Calculated properties

Crystal	Case	Theory	Remark	Result
ferroelectric orthorhombic HfO₂	F_{O}–Sr_{Hf}, charge 0, spin 1/2, on the O site with 3 Hf at a mean 2.10 Å, about C1 symmetry, nucleus: Hf with 7 O at 2.03 to 2.27 Å, 3.99 Å from the atom with the most spin	DD-PBE0 on HSE06 geometries	this charge is never the stable one; the electron may be partly the host's own; the isotropic part lacks core polarization	isotropic ¹⁷⁷Hf hyperfine coupling a 18.0 MHz; axial ¹⁷⁷Hf hyperfine coupling b (A∥ = a + 2b) 4.93 MHz
hydroxylated Al₂O₃(0001) of the α phase, with 15.3 bridging OH groups per nm²	reaction O-H* + Al(iPr)3 → O-Al(iPr)2* + C3H8 (first ligand exchange), 1.37 nm² supercell	HSE06-D3(BJ)//r2SCAN+rVV10	not checked against measurements	adsorption energy before reaction (negative if bound) -1.72 eV; reaction energy (from the separated reactants to the separated products) -2.89 eV; reaction energy (from the separated reactants to the separated products, at the best site found) -3.06 eV; reaction energy (from the separated reactants to the adsorbed products, before desorption) -3.34 eV; desorption energy of the gaseous product 0.45 eV
β-SiC	Mg_{Si}, 3C, charge state +1, S = 3/2, approximately Td symmetry	PBEsol on HSE06 geometries	such values missed their lab check; not corrected for spin contamination; values under 150 MHz may be the supercell's	zero-field splitting D (spin-spin part only) 0.00 MHz; size of the zero-field splitting E (spin-spin part only) 0.00 MHz
shorted capacitor of monoclinic (P21/c) Hf0.5Zr0.5O2 (001) between RuAl(110) electrodes	8 cation planes thick, ordered alloy, clamped to the polar phase's lattice, twofold axis a along the polar phase's long axis, CsCl-type RuAl strained to fit the film, abrupt single-domain model	PBEsol on r2SCAN+rVV10 geometries	the same calculation in HSE06 missed its lab check	electron barrier (mean of both interfaces) 1.05 eV; hole barrier (mean of both interfaces) 2.75 eV